DFT results

Within HISS, MgRuAs (space group #129) is found to have a DOS near E_F (about ±0.4 eV) of 0.377 states/eV per atom. The (100) surface of YbCu2Si2 (space group I4/mmm) (5.9 Å film) was studied in r2SCAN (remark: doubtful), where its DOS near E_F (about ±0.2 eV) equals 1.804 states/eV per atom.